DFT results

With rev-vdW-DF2, we obtain for BuNH2 adsorbed on bare Co(0001) (coverage 1.19 per nm², intact) a shortest N-Co bond length between adsorbate and surface of 2.09 Å.
With transition-state theory on r²SCAN+rVV10, we obtain for the reaction Hf(NMe2)4 → Hf(NMe2)3* + NMe2* (Hf(NMe2)4 = tetrakis(dimethylamido)hafnium) at a full inhibitor layer of (diethylamino)trimethylsilane (bound by SiMe3(NEt2) → SiC7H18N* + ½ H2; 2.0 per nm²) on W(110) (clean surface) (1.48 nm² cell, gas at 10 Pa) (remark: not checked against measurements; an unconfirmed saddle; other bonds change too; the inhibitors move aside, over an unknown barrier; the product can fall back, so it assumes a further step that takes 1 s; with estimated vibrations) a lg(r_net / s⁻¹) per site, competing pathways excluded, T = 150 °C of -28.8, a lg(r_net / s⁻¹) per site, competing pathways excluded, T = 250 °C of -27.0 and a lg(r_net / s⁻¹) per site, competing pathways excluded, T = 350 °C of -25.8.
With r2SCAN, we obtain for the fcc Cu(111) / L12 Al3Li(111) junction (listed from the bottom up, matched at 19:4 surface cells, strained by up to 1.3%, each crystal's close-packed rows turned from the last one's by 23°) (remark: an idealized interface; a layer is distorted or partly rebuilt) a Bader charge transfer per unit area, bottom Cu (positive when this Cu donates electrons) of -6.6 e/nm² and a Q_Bader/A of the upper Al3Li of 6.6 e/nm².
Calculations on the [Co(CH2N5)(H2O)5]²⁺ complex in water (octahedral, quintet, ligand bound by 1 ring N; ligand, in any protonation state: 5-aminotetrazolate) with ωB97M-V/SMD//B3LYP-D4 with no outer waters (remark: a ligand is largely a radical, so the oxidation state is only formal) yield an IAO net charge q(Co) of 1.43 e, an intrinsic atomic orbital charge on the 5-aminotetrazolate ligand of 0.07 e, an IAO group charge averaged over the water ligands of 0.10 e, a maximum hydrogen IAO charge of 0.440 e and a Co spin population of 2.80.
Calculations on an In atom (neighbours O at 2.01, 2.06, 2.12, 2.25 and 2.29 Å; nearest metal Zn at 3.02 Å; 2.56 Å from the defect) at interstitial H (charge +1; as a hydroxyl; nearest metals Zn at 2.3 Å, In at 2.6 Å, In at 2.7 Å, In at 2.8 Å and In at 2.8 Å) in amorphous InZnO_x (In/Zn = 2/1) with r²SCAN ΔSCF (remark: not checked against measurements; a learned potential made the glass; without the cell's charged background, about 0.2 eV higher per unit of positive charge) yield an In 3d BE shift vs. mean In BE of the defect-free film of -0.01 eV.
With optB88-vdW//rev-vdW-DF2, we obtain for fluorine abstraction from adsorbed Al(N(CH3)2)3F by the aluminum/rhodium-terminated (110) face of RhAl to leave Al(N(CH3)2)3 and F on the surface (remark: this method puts whole depositions too far uphill) a reaction energy E_rxn, non-interacting separate adsorbates of 0.34 eV.
Calculations on a Mn dopant on a Hf site (Mn_Hf) in monoclinic hafnium oxide (in its lowest form at each charge) with HSE06 (remark: the supercell may bias an open shell's anisotropy; not checked against measurements) yield a hydrostatic strain-induced shift in formation energy for charge state q = 0 at ΔV/V = -1.5% of -106 meV, a hydrostatic strain-induced shift in formation energy for charge state q = 0 at ΔV/V = +1.5% of 111 meV, an E_form(ε_biax = -2%) − E_form(ε_biax = 0), (001) plane, q = 0 of -398 meV, an E_form(ε_biax = +2%) − E_form(ε_biax = 0), (001) plane, q = 0 of 315 meV, a change in defect formation energy at -1% strain under uniaxial stress along [100], charge state 0 of -31 meV and a change in defect formation energy at +1% strain under uniaxial stress along [100], charge state 0 of 34 meV.
With a collision-limit estimate on CCSD(T)//PBE0-D3(BJ), we obtain for the gas-phase reaction IrCp(CO)(CNMe) → IrCp(CO) + CNMe (CNMe: methyl isocyanide) (remark: not checked against measurements; a ground state's spin is unsure) a log10(k∞,max/s⁻¹) at 200 °C of -13.5, a log10(k∞,max/s⁻¹) at 300 °C of -7.9 and a log10(k∞,max/s⁻¹) at 400 °C of -4.0.
Calculations on the bond scission of adsorbed Ti(C2H5)Br3 that gives TiBr3* and C2H5* on the Al-terminated (110) surface of Al3Ti with harmonic transition-state theory on r²SCAN+rVV10//rev-vdW-DF2 (remark: the same calculation in rev-vdW-DF2 missed its lab check on barriers; may include the slab's own magnetism; the program warned about an electronic state) yield a log10 of the reverse reaction rate per site in s⁻¹ at unit coverages and 300 °C of 10.0.
With BEEF-vdW on rev-vdW-DF2 geometries, we obtain for an ordered monolayer of the carboxylic acid C3H6O2 (R-COOH → RCOO* + ½ H2, R = ethyl) on adsorbate-free Cu(100) surface (3.94 molecules per nm², 1 per cell) (remark: not checked against measurements) a SAM formation energy per molecule vs the unfunctionalized surface and gas-phase precursor (negative if exothermic) of -0.71 eV and a bare-surface work function Φ0 of 4.73 eV.
With ωB97M-V/C-PCM//B3LYP-D4, we obtain for the aqueous-phase reaction of H2O with SiH2(OH)-SiH(SiH3)2 (Si cluster model) that breaks the Si-Si bond (3 further explicit waters, in pure water, direct path with no adduct) (remark: this method missed its lab check; the change with temperature is unreliable) a log10 of the Eyring rate constant per bond (s⁻¹) in pure water at 80 °C of -2.0 and a log10 of the Eyring rate constant per bond (s⁻¹) in pure water at 160 °C of -0.8.
Calculations on an Rh atom occupying an W site in amorphous W36Si14N50 (mean over sites) with r2SCAN (remark: not checked against measurements; a learned potential made the glass; some hops differ from the host atom's; only 2 sites gave a value; sites were chosen for an easy hop of the host's atom) yield a solute–vacancy binding energy for an adjacent W vacancy (positive = attraction) of 0.11 eV.
With HSE06 on r²SCAN geometries, we obtain for Sb on N's site at the inversion domain boundary of the type IDB* on (10-10) in gallium nitride (GaN) (P63mc) (charge 0) (remark: not checked against measurements) a segregation energy at the site closest to the fault plane (negative = bound) of 0.224 eV and a segregation energy at the lowest-energy site near the fault (negative = bound) of -0.044 eV.
Calculations on chlorotrimethylsilane adsorbed on bare (100) face of TiN (1.16 nm² cell) with optB88-vdW//r²SCAN+rVV10 (remark: not checked against measurements; its electronic state is in doubt) yield an adsorption energy of the intact molecule, negative when bound of -0.71 eV.
Calculations on O diffusion along the Σ13 (510)[001] symmetric tilt grain boundary in bcc Mo with RPBE (remark: the same calculation in r2SCAN missed its lab check) yield a Q = E_f + Em along [001] (E_f = 0 if no defect must form) of 0.58 eV and a Q = E_f + Em along [1-50] (E_f = 0 if no defect must form) of 2.23 eV.
With optB88-vdW//rev-vdW-DF2, we obtain for H2 adsorbed on Ir(111) precovered with 2.5 (EtCp) per nm² (1.61 nm² cell) (remark: the same calculation in rev-vdW-DF2 missed its lab check on clean surfaces; it may split as it lands) a chemisorption or physisorption energy (negative if bound) of -0.09 eV.
Calculations on the gas-phase reaction SnMe2(NH2)2 → SnMe(NH2)2 + Me with a collision-limit estimate on PBE0-D3(BJ) (remark: not checked against measurements) yield a log10(k∞,max/s⁻¹) at 200 °C of -10.8, a log10(k∞,max/s⁻¹) at 300 °C of -5.6 and a log10(k∞,max/s⁻¹) at 400 °C of -2.0.
Calculations on a ferroelectric Pca2_1 Hf0.5Zr0.5O2(001) film sandwiched between Rh(111) electrodes under short-circuit conditions (8 cation planes thick, ordered alloy, fcc Rh strained to fit the film, abrupt single-domain model, polarization counted from cubic fluorite) with LDA on r²SCAN+rVV10 geometries (remark: the same calculation in HSE06 missed its lab check; the electrode is strained by up to 5.4%) yield a Φn (P pointing away from the interface) of 2.00 eV, a conduction-band offset from the electrode Fermi level (P toward the interface) of 2.23 eV, a Φp (P pointing away from the interface) of 2.00 eV and a hole Schottky barrier height with polarization pointing toward the interface of 1.77 eV.
Calculations on the gas-phase oxidative addition CuCl + H2 → CuH2Cl with ωB97X-D3(BJ) (remark: a species has a lower, rearranged form; a species is a high-lying triplet, not what would really form) yield a H···H separation in the product (cleaved bond) of 2.93 Å, a Mayer index of the scissile H–H bond after cleavage, in the product of 0.00, a distance between the newly bonded Cu and H atoms in the product of 1.57 Å, a product Mayer bond order for the newly created Cu–H bond of 0.67 and a Hirshfeld atomic charge q(Cu) in the product of 0.44 e.
Calculations on the gas-phase reaction Li(OiPr) → LiH + Me2CO with CCSD(T)//ωB97M-V (remark: not checked against measurements; the saddle lies below the separated products) yield a ΔH^‡(298 K), single step of 124.0 kJ mol⁻¹.
Calculations on a surface Ru atom (bonded to O and 9 Ru, and to Br of the adsorbate; 1.1 Å below the adsorbate-free surface's top heavy atom; one of 5 alike) beside reacted Br2 (split into 2 × Br (on Ru)) on Ru(0001) surface with a 1/4 ML p(2×2) oxygen adlayer in hcp hollow sites (coverage 0.99 per nm²) with r²SCAN on r²SCAN+rVV10 geometries (remark: other products may be lower) yield an atoms-in-molecules (AIM) charge on Ru in the ground state of 0.30 e, a final-state partial charge on Ru from Bader analysis, including the charge of the core hole of -0.02 e and a CLS_max − CLS_min for Ru 3d5/2 over like atoms (initial state) of 0.08 eV.
With HSE06, we obtain for C on Si's site next to a vacancy of Si in zinc-blende SiGe (F-43m) (an ordered alloy, charge +1, spin 1/2, about Cs symmetry, nucleus: Ge with 1 C at 2.08 Å and 3 Si at 2.44 Å, 3.41 Å from the atom with the most spin) (remark: sensitive to the k-mesh) a net spin within the atom's Voronoi cell of 0.020 electrons, a s-orbital spin population in the atom's PAW sphere of 0.003 electrons, a net p-electron spin within the atom's projector augmented-wave sphere of 0.010 electrons and a Nd↑ − Nd↓ in the atom's PAW sphere of 0.002 electrons.
With r²SCAN+rVV10, we obtain for the etch step (*NH)2(*O)SiF + HF(g) + H2O(g) → (*NH)2SiF2 + *OH + H2O(g) (HF breaking the Si-O back bond, with H2O as the proton's relay) on amorphous Si2N2O surface with 1.7 NH2/nm², 3.4 OH/nm² and 3.4 NH/nm² (at the Si that starts bonded to F at 1.59, O at 1.64, N at 1.69 and N at 1.71 Å, whose 1.64 Å bond breaks, 1.18 nm² cell) (remark: not checked against measurements; one patch of a glass that a learned potential made; one site of one small amorphous model; the surface is metastable, as it has a lower form) an E(slab with both reactants co-adsorbed) − E(slab) − ΣE(isolated molecules) of -1.29 eV.
Calculations on a Ga atom (with a share of the trapped electrons; neighbours O at 1.94, 1.95 and 2.05 Å; nearest metal Zn at 2.42 Å; 4.25 Å from the defect) at interstitial H (charge -1; as a hydroxyl; nearest metals Zn at 2.6 Å, Zn at 2.6 Å, Zn at 2.6 Å, Zn at 2.7 Å and Zn at 2.7 Å) in amorphous GaZnO_x (Ga/Zn = 2/1) with r2SCAN (remark: a learned potential made the glass; metals trap two of the electrons, and in HSE06 such forms are almost never as stable as charge +1; includes a lasting rearrangement of the glass) yield a s-electron gain inside the atomic sphere vs. the same atom with no defect of 0.16.